Computed values

gas-phase reaction SiH3Br → SiH2 + HBr / transition-state theory on CCSD(T)//ωB97M-V with Lindemann falloff (remark: the same calculation in ωB97M-V missed its lab check on main-group rates; the saddle lies below the separated products) / log10 of the rate constant in s⁻¹ (300 °C, in 100 Pa of N2): -14.3
OH-terminated 4H-SiC(0001) (one OH per surface Si atom), I atom (bonded to Hf; one of 4 alike) of intact adsorbed HfI4, adsorption density 1.02 nm⁻² / HSE06 ΔSCF on r²SCAN+rVV10 geometries (remark: not checked against measurements; an idealized termination) / core-level I 3d5/2 binding-energy shift (relative to I bonded to Hf in gaseous HfI4): -3.14 eV
single molybdenum adatom on a bare MgO(100) surface / transition-state theory on rev-vdW-DF2 with r²SCAN+rVV10's prefactor (remark: the same calculation in r2SCAN+rVV10 missed its lab check on barriers) / rate per path of hopping in the easiest direction (25 °C): 3.4e+09 s⁻¹ / rate per path of hopping in the easiest direction (100 °C): 1e+10 s⁻¹ / rate per path of hopping in the easiest direction (250 °C): 3.6e+10 s⁻¹
reaction Ru(dmbd)(CO)3* → Ru(CH3C(CH)C(CH2)CH3)(CO)3* + H* on Ru(0001) precovered with 3.8 NH per nm², 1.59 nm² cell, dmbd: 2,3-dimethylbutadiene / harmonic transition-state theory on optB88-vdW//rev-vdW-DF2 (remark: the same calculation in rev-vdW-DF2 missed its lab check on clean surfaces' barriers; DFT didn't follow the whole path; may be too fast, as any rise to the separated fragments isn't counted) / log10 of the forward rate constant in s⁻¹ (200 °C): 8.4 / log10 of the forward rate constant in s⁻¹ (300 °C): 9.3 / log10 of the forward rate constant in s⁻¹ (400 °C): 10.0 / log10 of the reaction probability per collision from the gas (300 °C, if the layer doesn't block it): 0.0
one Sr atom on free-standing graphene with a six-atom hole (one ring) / RPBE on r²SCAN+rVV10 geometries (remark: the same calculation in r2SCAN+rVV10 missed its lab check) / binding energy (at its deepest site, against the free atom, positive if bound): 6.12 eV / energy relative to an adatom on the pristine sheet (at its deepest site): -5.76 eV
one additional H atom incorporated in an amorphous TiSi matrix, in one cell, at the highest saddle of the easiest endless path, with nearby atoms Si 1.72, Ti 1.78, Ti 1.80 Å away / r2SCAN (remark: a learned potential made the glass) / imaginary vibrational frequency of H in the fixed host (lowest of three modes): 701 cm⁻¹ / vibrational frequency of H in the fixed host (middle of three modes): 1139 cm⁻¹ / vibrational frequency of H in the fixed host (highest of three modes): 1719 cm⁻¹
monoclinic zirconium dioxide, point defect Te_O, ground-state configuration in each charge state / HSE06 (remark: not checked against measurements) / transition level above valence band (0/-1): 4.91 eV / pressure coefficient of the transition level's height above the valence band (0/-1): 9 meV/GPa / pressure coefficient of the transition level's depth below the conduction band (0/-1): -13 meV/GPa
layered hexagonal (held flat) Al0.67Sc0.33N with La on 8.33% of the cation sites, stress-free, one quasi-random Al28Sc16La4N48 cell / PBEsol (remark: the same calculation in HSE06 missed its lab check) / calculated band gap (counting any defect levels): 1.19 eV
ferroelectric orthorhombic hafnia, v_O-Al_Hf complex, ground-state configuration in each charge state / r2SCAN (remark: its two charges lie on unlike sites or axes; not checked against measurements) / transition level above valence band (+1/0): 3.22 eV / pressure coefficient of the transition level's height above the valence band (+1/0): -41 meV/GPa / pressure coefficient of the transition level's depth below the conduction band (+1/0): 53 meV/GPa
H interstitial in amorphous In-Ga-Zn-O (In:Ga:Zn = 4:2:3), sample-averaged value / r2SCAN (remark: a learned potential made the glass; not checked against measurements; the RPA puts such levels lower in energy; some of its traps are shallow in r2SCAN, and may ionise in a larger cell) / transition level below conduction band (+1/-1, between each charge's most stable site): -0.96 eV
Hf0.75Zr0.25O2 in the monoclinic P21/c structure with 3.12% O-site vacancies, uncompensated, zero pressure, one Hf24Zr8O62 SQS / r²SCAN+rVV10 (remark: not checked against measurements) / mean static permittivity (at fixed strain): 18.1 / mean optical permittivity: 5.04 / lowest principal static permittivity (at fixed strain): 14.9 / middle principal static permittivity (at fixed strain): 18.7 / highest principal static permittivity (at fixed strain): 20.7
Yb-doped wurtzite AlN with Yb on 4.17% of cation sites, zero pressure, one Al46Yb2N48 SQS / PBEsol (remark: not checked against measurements) / lattice constant a: 3.139 Å / lattice constant c: 5.006 Å
hexagonal gallium(III) nitride, point defect Pt_Ga, net spin moment: 3 μB for charge 0, 2 μB for charge -1 / r²SCAN + one-dimensional multiphonon theory with HSE06 coupling (remark: the carrier changes its orbital on the way; other routes probably dominate; such values missed their lab check badly, and real capture can be far faster) / direct multiphonon capture cross-section at 300 K (hole capture at charge -1): 5.1e-24 cm²
rhodium metal (Fm-3m), point defect I_i, energetically preferred site, I with 6 neighboring Rh / r2SCAN / vibrational energy ħω of I in the fixed host (lowest of three modes): 31 meV / vibrational energy ħω of I in the fixed host (middle of three modes): 31 meV / vibrational energy ħω of I in the fixed host (highest of three modes): 31 meV
Rh2Si (Pnma), (111) surface, outer planes as cut: Si/Si/Rh/Rh at depths of 0.0/0.2/0.8/1.0 Å, axes: 5.5 × 3.9 × 7.4 Å / rev-vdW-DF2 (remark: not checked against measurements) / work function: 5.05 eV
Cr adatom on free-standing 1H-MoS2 monolayer with a Mo monovacancy / r²SCAN+rVV10 (remark: not checked against measurements; the atom falls into the opening, which then holds it; leaving the opening costs more) / barrier to pass through the sheet from where it lands: 0.00 eV
transition state of the gas-phase protolysis Ru(C2H5)Cp(CO)2 + HCl → Ru(C2H5)Cl(CO)2 + CpH, S = 0 pathway / ωB97X-V / Ru-C distance (breaking bond): 2.32 Å / Ru-C Mayer bond order (breaking bond): 1.04 / H-Cl distance (breaking bond): 1.33 Å / H-Cl Mayer bond order (breaking bond): 0.82 / Ru-Cl distance (forming bond): 2.83 Å / Ru-Cl Mayer bond order (forming bond): 0.26
hexafluorobutadiene adsorbed on bare InP(110), molecularly adsorbed at 0.68 per nm² / r²SCAN+rVV10 / shortest bond from adsorbate C to surface In: 2.26 Å / shortest bond from adsorbate C to surface P: 1.87 Å / largest change in C-C bond length on adsorption: 0.175 Å / largest change in C-F bond length on adsorption: 0.097 Å
breakup of the free negative ion Ta(O)H⁻ into TaH⁻ and O fragments / ωB97M-V//ωB97X-D3(BJ) (remark: not checked against measurements) / dissociation energy at 0 K: 8.47 eV
gaseous bis(tert-butylimido)bis(dimethylamido)tungsten (W(NtBu)2(NMe2)2), W atom (bonded to 4 N), molecule in vacuo / RPBE ΔSCF on r²SCAN+rVV10 geometries (remark: its lab check passed, but lacked some of these elements; its calibration, in a metal, may not carry over; less sure for a transition metal in a compound) / core-level W 4f7/2 binding energy (from the vacuum level, calibrated to one measured line): 37.86 eV
Si-Ge scission by HF with HCl (aqueous, SiGe modeled as the cluster SiH2(GeH3)-GeH3), 3 additional explicit water molecules, 1 M preassociated etchant, direct pathway without adduct formation / ωB97M-V/SMD//B3LYP-D4 (remark: this method missed its lab check) / electronic energy of the reactant complex relative to the separated reactants: -24.3 kJ/mol / electronic energy of the transition state relative to the separated reactants (Si-F forms, Si-Ge breaks and 3 H transfers): 59.0 kJ/mol / electronic energy of the product complex relative to the separated reactants: -98.1 kJ/mol
single cobalt adatom on the (100) surface of copper with quarter-monolayer iodine coverage / r²SCAN+rVV10 (remark: not checked against measurements; the added element's arrangement is assumed) / hopping diffusion barrier in the easiest direction: 0.577 eV
amorphous TiO2 with 4.1×10¹⁴ OH/cm², HfCl4 adsorbed on a full inhibitor layer of ethanol (bound by EtOH + OH* → C2H5O* + H2O; 4.1 per nm²), slab cell with a surface area of 1.46 nm² / transition-state theory on rev-vdW-DF2//r²SCAN+rVV10 (remark: not checked against measurements; one patch of a glass that a learned potential made; with estimated vibrations) / Arrhenius activation energy of molecular desorption (250 °C): 1.45 eV / log10 of the rate constant of molecular desorption in s⁻¹ (150 °C): 1.2 / log10 of the rate constant of molecular desorption in s⁻¹ (250 °C): 4.6 / log10 of the rate constant of molecular desorption in s⁻¹ (350 °C): 6.8
the reaction MoH2Cp2* → MoHCp2* + H* on Mo(110) precovered with 11.4 NH per nm², 1.75 nm² cell / harmonic transition-state theory on optB88-vdW//rev-vdW-DF2 (remark: the same calculation in rev-vdW-DF2 missed its lab check on clean surfaces' barriers; may be too fast, as any rise to the separated fragments isn't counted) / log10 of the reaction probability per collision from the gas (300 °C, if the layer doesn't block it): -11.9
anatase TiO2 with 1 Ba for Ti and 2 Ta for Ti in 16 formula units, lowest arrangement found, stress-free, space group P1, the ideal anatase cell's axes a ≤ b / LDA (remark: not checked against measurements; includes local shifts around the defects) / mean polar displacement of Ti along a: 0.016 Å / mean polar displacement of Ti along b: 0.015 Å / mean polar displacement of Ti along c: 0.005 Å
gas-phase electron-impact dissociative ionization MoClBr3 + e⁻ → Cl⁺ + MoBr3 + 2e⁻ / CCSD(T)//ωB97X-D3(BJ) (remark: not checked against measurements; some of this molecule's thresholds have a large triples correction) / thermochemical threshold energy at 0 K: 16.30 eV
amorphous InGaZnO4, Ga atom (bonded to 5 O; 3.27 Å from the defect) at interstitial H (charge -1; as H on metal; nearest metals Zn at 1.7 Å, Zn at 1.7 Å, In at 2.6 Å, Ga at 3.3 Å and Zn at 3.3 Å) / r2SCAN (remark: not checked against measurements; a learned potential made the glass; usually not the lowest form at this charge; without the cell's charged background, about 0.2 eV higher per unit of positive charge; with the core hole its sign may differ) / initial-state Ga 1s binding-energy shift (relative to its element's mean in the defect-free film): -0.03 eV / initial-state Ga 1s binding-energy shift (relative to the same atom without the defect): -0.14 eV
amorphous SiO2 with 4.1×10¹⁴ OH/cm², SiH3(NSi2H6) adsorbed, 1.45 nm² surface unit cell, gas-phase pressure of 10 Pa / transition-state theory on r²SCAN+rVV10 (remark: not checked against measurements; one patch of a glass that a learned potential made; the slab has a lower form) / log10 of the equilibrium fractional coverage by the intact molecule, ignoring reactions (250 °C): -7.5
amorphous oxide of Ga and Zn in the atomic ratio 2:1, O atom (bonded to 3 Ga; 2.54 Å from the defect) at interstitial H (charge +1; as a hydroxyl; nearest metals Ga at 2.4 Å, Zn at 2.5 Å, Zn at 2.5 Å, Ga at 2.7 Å and Ga at 2.8 Å) / r2SCAN (remark: such values missed their lab check; a learned potential made the glass) / quadrupole coupling C_Q of ¹⁷O: 5.95 MHz / field-gradient asymmetry η: 0.20
gas-phase ligand exchange Pt(CH3)3Cp + AlH3 → PtH(CH3)2Cp + AlH2(CH3) / PW6B95-D3(BJ)//ωB97X-D3(BJ) (remark: not checked against measurements) / transition-state enthalpy at 298 K (relative to the separated reactants, singlet path, step 2 of 2): -28.1 kJ/mol
gas-phase electron-impact dissociative ionization e + NbO(NH2)3 → Nb(NH2)3⁺ + O + 2e / ωB97M-V//ωB97X-D3(BJ) (remark: not checked against measurements; a structure keeps a stray imaginary mode) / thermochemical threshold energy at 0 K: 13.60 eV
elementary step H2O* + Cl* → HCl* + OH* on Ir(111) / rev-vdW-DF2 (remark: this method missed its lab check) / activation barrier from the separately adsorbed reactants: 1.48 eV